Simulation summary

## gas-phase electron-impact dissociative ionization e + SeOF → SeF⁺ + O + 2e
r2SCAN-D4//ωB97X-D3(BJ) results
remark: not checked against measurements
thermochemical threshold energy at 0 K: 14.35 eV

## Σ = 57 (871)/[-111] symmetrical tilt boundary in BCC molybdenum
RPBE results
remark: not checked against measurements
work of separation: 4.07 J/m²

## Ru(0001), with a quarter layer of O in hcp hollows (2×2), Cl atom (bonded to 3 Ru of the surface) of reacted WOCl4 (split into Cl3OW (on O and Ru) and Cl (on Ru)), coverage 0.99 per nm²
PBEsol ΔSCF on r2SCAN+rVV10 geometries results
remark: not checked against measurements; other products may be lower
core-level Cl 2p3/2 binding-energy shift (relative to Cl bonded to W in gaseous WOCl4, after adding the adsorbate-free surface's work function): -2.13 eV

## BaHg [Pm-3m], r2SCAN structure
LAK + Boltzmann transport with a constant relaxation time results
remark: the same calculation in r2SCAN missed its lab check on Hall coefficients for a constant mean free path; the mean Hall coefficient's sign depends on the scattering that is assumed
ordinary weak-field Hall coefficient at 295 K (negative if electron-like): -0.645 ×10⁻¹⁰ m³/C

## t-phase Hf0.5Zr0.5O2 (space group P42/nmc) with 6.25 cation% Ge, clamped to the polar phase's (111) plane at -2% biaxial strain, in its own lowest orientation, one quasi-random Hf15Zr15Ge2O64 cell
LDA results
remark: not checked against measurements; the tetragonal cell is distorted, and is tetragonal only on average
mean optical permittivity: 5.27

## low-density a-InGaZnO4 (ρ = 5.24 g/cm³), O atom (bonded to 2 Ga and 1 Zn; 3.08 Å from the defect) at an O vacancy holding one H (charge -1; as H on metal; the missing O was bonded to 2 In and 2 Zn; nearest metals In at 1.7 Å, Zn at 1.8 Å, In at 2.1 Å, Zn at 2.3 Å and Ga at 3.4 Å)
r²SCAN results
remark: not checked against measurements; a learned potential made the glass; it may ionize in a larger cell; metals trap two of the electrons, and in HSE06 such forms are almost never as stable as charge +1; without the cell's charged background, about 0.2 eV higher per unit of positive charge; with the core hole its sign may differ
initial-state O 1s binding-energy shift (relative to its element's mean in the defect-free film): -0.03 eV
initial-state O 1s binding-energy shift (relative to the same atom without the defect): -0.05 eV

## clean (100)-oriented TiN surface, N atom (bonded to 2 C and Si, and to Ti of the surface; one of 2 alike) of intact adsorbed SiH(NMe2)3, coverage 0.86 per nm²
PBEsol ΔSCF on r2SCAN+rVV10 geometries results
remark: its lab check passed, but had no case like this; the hole is probably overscreened in this small cell
core-level N 1s binding energy (from the Fermi level, calibrated to one measured line): 399.56 eV
core-level N 1s binding-energy shift (relative to the substrate's own line): 2.12 eV

## Pmmn Cu3Al(100) with one adsorbed O atom per cell, 92 Å² surface cell, with the a axis shorter than b
PBEsol + Boltzmann transport results
remark: the same calculation in r2SCAN missed its lab check on pure metals
diffuseness 1 - p of electron scattering (share of drift momentum lost, 0 if specular): 0.436
added resistivity times thickness per surface of a thick film (averaged over current directions): 7.03 μΩ cm nm
added resistivity times thickness per surface of a thick film (current along [001]): 6.22 μΩ cm nm
added resistivity times thickness per surface of a thick film (current along [010]): 7.85 μΩ cm nm
diffuse-scattering cross-section per defect: 30.9 Å²
rise in resistivity times thickness over the clean surface's, scaled to one defect per nm²: 4.99 μΩ cm nm

## La dopant on the Hf site at the 180° (100) domain wall in orthorhombic Pca2_1 HfO2, with the tetragonal pattern kept and the polar layers in register, charge -1, defect at (0.5, 0, 0.5) of the non-polar parent's cell, one defect per 51 Å² of wall
r2SCAN on r2SCAN+rVV10 geometries results
remark: not checked against measurements; the fixed cell favours places midway through a step; uncorrected for its images' field, which can attract the wall
binding energy to the wall (positive if they attract): 0.089 eV

## gas-phase dissociation Ru(acac)⁺ → Ru⁺ + acac, acac: acetylacetonato
ωB97M-V//ωB97X-D3(BJ) results
remark: not checked against measurements; an atom's spin-orbit lowering may be too small
dissociation energy at 0 K: 3.81 eV

## gas-phase reaction Sc(guan)3 → Sc(guan)2 + guan, guan: N,N'-diisopropyl-2-dimethylamidoguanidinato
ωB97M-V//PBE0-D3(BJ) results
remark: not checked against measurements; the functionals disagree widely
bond dissociation enthalpy at 298 K: 482.4 kJ/mol
Gibbs energy of reaction at 298 K and 1 bar: 400 kJ/mol
Gibbs energy of reaction at 500 K and 1 bar: 344 kJ/mol
Gibbs energy of reaction at 700 K and 1 bar: 290 kJ/mol

## adsorbate-free Rh(111), O atom (bonded to H and C, and to Rh of the surface) of intact adsorbed iPrOH, coverage 1.01 per nm²
r2SCAN ΔSCF on r2SCAN+rVV10 geometries results
core-level O 1s binding energy (from the Fermi level, calibrated to one measured line): 532.65 eV

## adsorbed tungsten cluster of 5 atoms on clean TaC(100), unreacted with the surface
RPBE results
remark: the same calculation in r2SCAN+rVV10 missed its lab check
energy of the heaped or upright form less the flat-lying form: -0.72 eV

## gaseous SrCp2
PBE0-D3(BJ) results
Sr-C distance (centre to ligand): 2.783 Å
intrinsic atomic orbital charge on the central Sr: 1.91 e
Bader charge on the central Sr: 1.53 e

## the reaction TaI5* + SiCl3* → TaI4* + SiCl3I* on Si-terminated TaSi2(10-12)
r2SCAN+rVV10//rev-vdW-DF2 results
remark: this method puts whole depositions too far uphill
reaction energy (each species adsorbed separately): -0.01 eV

## WSi2 [I4/mmm], La on W's site, rich limits set by the pure elements or spontaneous vacancies, ignoring other compounds
RPBE on r2SCAN geometries results
remark: not checked against measurements; may not be converged with the cell's size
solution energy (W-rich, La from bulk La): 5.58 eV
solution energy (Si-rich, La from bulk La): 4.67 eV

## N adatom on freestanding monolayer 1T-SnS2
HSE results
remark: the same atoms are lower as another defect; such sites, shapes and spins missed their lab check
Bader charge of the N atom (charge +1): -1.29 e
net spin moment (charge 0): 1 μB
distance from the N atom to its nearest neighbour, S (charge 0): 1.57 Å
height of the N atom above the sheet's outer atomic plane (charge 0): 0.41 Å
Bader charge of the N atom (charge 0): -1.23 e
net spin moment (charge -1): 0.0 μB

## non-crystalline SrTiO3, reaction Ti-O + H2O → Ti-OH + H-O of one molecule with one Ti-O bond, at one 1.76 Å bond picked for a low transition state, with the attacked Ti bonded to 5 O, and the leaving O to 1 Ti and 2 Sr at angles of 96° and 141° to the bond
transition-state theory on r2SCAN+rVV10 results
remark: not checked against measurements; a learned potential made the glass; other bonds change too; the search is unsure in glasses with a metal; the attacked bond doesn't fully break; no tunnelling or back reaction
log10 of the rate per bond in s⁻¹ (in equilibrium with the gas at 1 bar, 400 °C): 8.3
log10 of the rate per bond in s⁻¹ (in equilibrium with the gas at 1 bar, 900 °C): 6.7

## exchange reaction In(CH3)3(g) + BCl3(g) → In(CH3)2Cl(g) + BCl2CH3(g)
transition-state theory with Eckart tunneling on PW6B95-D3(BJ)//ωB97X-D3(BJ) results
remark: not checked against measurements
log10 of the rate constant in cm³ molecule⁻¹ s⁻¹ (100 °C, high-pressure limit): -18.2
log10 of the rate constant in cm³ molecule⁻¹ s⁻¹ (200 °C, high-pressure limit): -17.6
log10 of the rate constant in cm³ molecule⁻¹ s⁻¹ (300 °C, high-pressure limit): -17.1
log10 of the rate constant in cm³ molecule⁻¹ s⁻¹ (400 °C, high-pressure limit): -16.7

## aqueous [Ni(HO2)(OH)(H2O)4] complex, octahedral, triplet, ligand bound by 1 O, protonated at O; ligand, in any protonation state: peroxide
B3LYP-D4/C-PCM with no outer waters results
highest harmonic wavenumber: 3829 cm-1

## α-quartz SiO2(0001) (9.7 geminal silanols per nm²) with adsorbed CF, coverage 0.70 per nm², reacted: CHOF (with OH from the surface, on Si)
r2SCAN+rVV10 results
remark: this method missed its lab check; other products may be lower
reactive adsorption energy from the gas (negative if exothermic): -1.84 eV

## chlorine-passivated Si(100)-2×1 surface with a single Cl on every dimer atom, surface Si atom (bonded to 3 Si, and to I of the adsorbate; 1.9 Å below the adsorbate-free surface's top heavy atom) beside reacted SiH2I2 (split into ClH2ISi (with Cl from the slab, with no bond to the surface) and I (on Si)), coverage 0.85 per nm²
HSE06 ΔSCF on r2SCAN+rVV10 geometries results
remark: its lab check passed, but had no case like this; other products may be lower
core-level Si 2p3/2 binding energy (from the vacuum level of the adsorbate-free surface, calibrated to one measured line): 105.69 eV
core-level Si 2p3/2 binding-energy shift (relative to the substrate's own line): 0.62 eV

## a-Al2O3 (7.2 OH/nm²), reaction SiMe2Cl2 → SiMe2Cl* + Cl* (SiMe2Cl2 = dichlorodimethylsilane), 1.11 nm² cell, gas at 10 Pa
transition-state theory on HSE06-D3(BJ)//r2SCAN+rVV10 results
remark: r2SCAN+rVV10 missed its lab check on sticking probabilities; a lower path may exist; a product has no bond to the surface, and might desorb; one patch of a glass that a learned potential made; the product can fall back, so it assumes a further step that takes 1 s; the slab has a lower form; with estimated vibrations
log10 of the net rate per site in s⁻¹, ignoring competing reactions (150 °C): -4.0
log10 of the net rate per site in s⁻¹, ignoring competing reactions (250 °C): -3.4
log10 of the net rate per site in s⁻¹, ignoring competing reactions (350 °C): -3.0
log10 of the net rate per site in s⁻¹, ignoring competing reactions (450 °C): -3.5

## gaseous ScCp2Cl, 10 Pa in 100 Pa of N2
ωB97M(2)//PBE0-D3(BJ) results
remark: not checked against measurements
log10 of the equilibrium fraction of formula units that are monomers (100 °C): -4.2
log10 of the equilibrium fraction of formula units that are monomers (200 °C): -1.6
log10 of the equilibrium fraction of formula units that are monomers (300 °C): -0.1
log10 of the equilibrium fraction of formula units that are monomers (400 °C): 0.0

## AlN(10-10), with one NH2 on each top Al and one H on each top N, band of the Al-N stretch of NH2 bonded to Al (mixed with the motion of the slab's own bonds; one mode per cell), 0.9 nm² cell
r2SCAN+rVV10 results
harmonic wavenumber: 766 cm-1

## amorphous InGaZnO_x (In/Ga/Zn molar ratio 1/2/1), Ga atom (neighbours O at 1.79, 1.80 and 1.86 Å; nearest metal Ga at 3.03 Å; 2.61 Å from the defect) at an O vacancy holding one H (charge 0; as H on metal; the missing O was bonded to 1 In and 2 Ga; nearest metals Ga at 1.9 Å, In at 2.1 Å, Ga at 2.6 Å, Zn at 2.7 Å and In at 3.3 Å)
r²SCAN results
remark: not checked against measurements; a learned potential made the glass; this method's Ga and In couplings were 30 to 70% too small in two measured radicals; the isotropic part lacks core polarization; this form is never the stable one in HSE06
isotropic ⁶⁹Ga hyperfine coupling: 603 MHz
principal ⁶⁹Ga hyperfine value (smallest in size): 561 MHz
principal ⁶⁹Ga hyperfine value (middle in size): 561 MHz
principal ⁶⁹Ga hyperfine value (largest in size): 687 MHz

## an extra Mo atom in amorphous SiO2, charge 0, mean over cells' lowest sites
HSE06 on r2SCAN geometries results
remark: not checked against measurements; a learned potential made the glass
solution energy (against a free Mo atom): -0.76 eV

## molybdenum mononitride [Pnma], vacancy-mediated ruthenium diffusion, on Mo's site, paired with a vacancy of Mo, axes b < c < a
PBEsol on r2SCAN geometries results
remark: not checked against measurements; the perfect host can distort, which makes this less sure
solute-vacancy binding energy (positive if they attract): 0.26 eV

## amorphous InGaZnO_x (In/Ga/Zn molar ratio 1/3/6), O atom (bonded to 1 In, 1 Ga and 2 Zn; 2.45 Å from the defect) at an O vacancy holding one H (charge +1; as H on metal; the missing O was bonded to 2 Ga and 2 Zn; nearest metals Ga at 1.8 Å, Ga at 2.3 Å, Zn at 2.3 Å, Zn at 2.5 Å and Zn at 3.2 Å)
r²SCAN results
remark: not checked against measurements; a learned potential made the glass; without the cell's charged background, about 0.2 eV higher per unit of positive charge; with the core hole its sign may differ
initial-state O 1s binding-energy shift (relative to its element's mean in the defect-free film): 1.33 eV
initial-state O 1s binding-energy shift (relative to the same atom without the defect): 0.60 eV

## 4H-SiC (P63mc) doped with 7.6×10²⁰ cm⁻³ Al (1.56% of the Si sublattice), periodic array of neutral dopants, site beside 4 C (hexagonal), at the undoped r2SCAN lattice, site symmetry 3m
r²SCAN results
remark: not checked against measurements; another form is close in energy, and other methods may prefer it
change from spin-orbit coupling in the Fermi level's depth in the band (undoped host with as many holes in rigid bands): 0.004 eV

## Cl on O's site in a stack of amorphous SiO2 between W(110) electrodes with 1.8 more O per nm², 2.2 Å from the electrode's outer plane at interface 1, at a site bonded to 1 Si + 2 W, 8.8×10¹³ per cm²
LAK results
remark: one site in one model; the defect moves or rebonds away from this site; not checked against measurements
formation energy at the electrode's Fermi level (against Cl2 molecules and O2 molecules): 1.63 eV

## N adatom on clean RuO2(110), coverage 0.85 per nm²
vdW-DF2 results
remark: the same calculation in r2SCAN+rVV10 missed its lab check; at best metastable, as a reacted form is lower in r2SCAN+rVV10
adsorption energy (negative if bound): -3.87 eV
adsorption energy (against half a free N2 molecule): 1.25 eV